DFT results

[r2SCAN] BaCaCdAg intermetallic (space group #38): total EPC strength λ = 0.335, electronic mean free path ℓ at 300 K = 6.611 nm